First-principles data

| formula | space group | system | functional | result |
|---|---|---|---|---|
| B20 NiSi | P213, no. 198 | (001)-oriented surface, 4.5 Å thick | DFT (r2SCAN) | average nearest-neighbour interatomic distance 2.271 Å; z_max − z_min of the slab's atomic positions 2.818 Å; minimum interatomic distance 2.254 Å |
| MgO | Fm-3m, no. 225 | (001)-oriented surface, 16.8 Å thick | DFT (PBEsol) | average nearest-neighbour interatomic distance 2.100 Å; z_max − z_min of the slab's atomic positions 14.80 Å; minimum interatomic distance 2.088 Å |
| CoNiCu | P3m1 | (11-20) surface, 6.3 Å film | DFT (PBE) | average nearest-neighbour interatomic distance 2.402 Å; z_max − z_min of the slab's atomic positions 5.010 Å; minimum interatomic distance 2.324 Å |
| Zr2N2O | Pnma, no. 62 | (001)-oriented surface, 12.6 Å thick | DFT (PBEsol) | average nearest-neighbour interatomic distance 2.101 Å; z_max − z_min of the slab's atomic positions 11.82 Å; minimum interatomic distance 1.979 Å |
| HfTe2 | P-3m1, no. 164 | two-dimensional (2D) nanosheet, 4 layers thick | PBE+D3(BJ) | average nearest-neighbour interatomic distance 2.871 Å; thickness between the outermost atoms 23.41 Å; avg. interlayer spacing 6.599 Å |
| Si5CGe4 | Imm2 | (100) surface, 7.5 Å film | DFT (PBEsol) | average nearest-neighbour interatomic distance 2.178 Å; z_max − z_min of the slab's atomic positions 6.869 Å; minimum interatomic distance 1.804 Å |
| MnP-type PtGe | Pnma | (001) surface, 9.3 Å film | DFT (PBE) | average nearest-neighbour interatomic distance 2.508 Å; z_max − z_min of the slab's atomic positions 8.449 Å; minimum interatomic distance 2.470 Å |
| Ir2Co | Immm, no. 71 | (100)-oriented surface, 6.7 Å thick | DFT (PBEsol) | average nearest-neighbour interatomic distance 2.518 Å; z_max − z_min of the slab's atomic positions 5.099 Å; minimum interatomic distance 2.486 Å |
| Mg2Cd2Se3Te | P3m1, no. 156 | (11-20)-oriented surface, 6.6 Å thick | DFT (PBE) | average nearest-neighbour interatomic distance 2.604 Å; z_max − z_min of the slab's atomic positions 5.014 Å; minimum interatomic distance 2.505 Å |
| TaW5 | P2/m | (100) surface, 8.2 Å film | DFT-LDA | average nearest-neighbour interatomic distance 2.580 Å; z_max − z_min of the slab's atomic positions 6.729 Å; minimum interatomic distance 2.469 Å |
| TaPbSe2 | P-6m2, no. 187 | (11-20)-oriented surface, 3.4 Å thick | DFT (PBEsol) | average nearest-neighbour interatomic distance 2.642 Å; z_max − z_min of the slab's atomic positions 2.184 Å; minimum interatomic distance 2.533 Å |
| ZrSeTe | P3m1, no. 156 | two-dimensional (2D) nanosheet, 5 layers thick | PBE+D3(BJ) | average nearest-neighbour interatomic distance 2.751 Å; thickness between the outermost atoms 28.84 Å; avg. interlayer spacing 6.353 Å |
| MnNiTe2 | R-3m, no. 166 | (11-20)-oriented surface, 5.7 Å thick | DFT (PBEsol) | average nearest-neighbour interatomic distance 2.585 Å; z_max − z_min of the slab's atomic positions 3.679 Å; minimum interatomic distance 2.493 Å |
| CuSe2 | Pa-3, no. 205 | (001)-oriented surface, 6.1 Å thick | DFT (PBEsol) | average nearest-neighbour interatomic distance 2.412 Å; z_max − z_min of the slab's atomic positions 4.430 Å; minimum interatomic distance 2.397 Å |
| akimotoite (MgSiO3) | - | (0001)-oriented surface, 9.1 Å thick | DFT (PBE) | average nearest-neighbour interatomic distance 1.829 Å; z_max − z_min of the slab's atomic positions 7.450 Å; minimum interatomic distance 1.765 Å |
| ZnGePAs | R3m | (11-20) surface, 3.9 Å film | DFT (PBEsol) | average nearest-neighbour interatomic distance 2.287 Å; z_max − z_min of the slab's atomic positions 2.605 Å; minimum interatomic distance 2.247 Å |